Calculated properties

formula	symmetry	case	method	remark	result
tetragonal MnGaGe	P4/nmm, no. 129	nickel incorporated on the germanium sublattice, 1-in-8 replacement	r2SCAN	-	density of states within about 0.4 eV of the Fermi energy 0.425 states/eV per atom; degree of spin polarisation around E_F -18.04 %; M_tot per cell 26.36 Bohr magnetons; maximum local spin moment 3.505 Bohr magnetons
D022 TiAl₃	-	vanadium incorporated on the aluminum sublattice (site 2 of 2), 1-in-27 replacement	HSE06	-	density of states within about 0.4 eV of the Fermi energy 0.374 states/eV per atom
Si11C	P3m1	Ge substituting for C, 1 in 4	AM05	-	density of states within about 0.4 eV of the Fermi energy 0.084 states/eV per atom
Pd4Te	Fdd2	-	HSE06	-	density of states within about 0.4 eV of the Fermi energy 0.465 states/eV per atom
FeB-type HfSi	-	neutral silicon interstitial, 32-atom simulation cell	PBEsol	-	density of states within about 0.4 eV of the Fermi energy 0.341 states/eV per atom
cubic BaSrPdAg	F4̄3m, no. 216	nickel incorporated on the silver sublattice, 1-in-8 replacement	WC	-	density of states within about 0.4 eV of the Fermi energy 0.498 states/eV per atom
tetragonal PdAu₂In	I4̄m2, no. 119	zinc incorporated on the indium sublattice, 1-in-8 replacement	PBEsol	-	density of states within about 0.4 eV of the Fermi energy 0.339 states/eV per atom
A15 V3Au	Pm-3n	Zr substituting for V, 1 in 24	r²SCAN+D3(BJ)	doubtful	density of states within about 0.4 eV of the Fermi energy 1.060 states/eV per atom; degree of spin polarisation around E_F 10.08 %; M_tot per cell 6.714 Bohr magnetons; maximum local spin moment 1.329 Bohr magnetons
orthorhombic Ca₂Ir₃PtSi₄	C222, no. 21	aluminum incorporated on the silicon sublattice (site 2 of 3), 1-in-12 replacement	r2SCAN	-	density of states within about 0.4 eV of the Fermi energy 0.438 states/eV per atom
BaCa2LaAg4	R-3m	K substituting for Ba, 1 in 4	PBEsol	-	density of states within about 0.4 eV of the Fermi energy 0.683 states/eV per atom
tetragonal IrRhNi₂	I4̄m2, no. 119	-	r²SCAN+rVV10	-	density of states within about 0.4 eV of the Fermi energy 1.253 states/eV per atom
tetragonal FeCo₂PtN	P4/mmm, no. 123	neutral hydrogen in an interstitial position, 30-atom simulation cell	PBEsol	-	density of states within about 0.4 eV of the Fermi energy 0.913 states/eV per atom; degree of spin polarisation around E_F -54.57 %; M_tot per cell 35.04 Bohr magnetons; maximum local spin moment 2.467 Bohr magnetons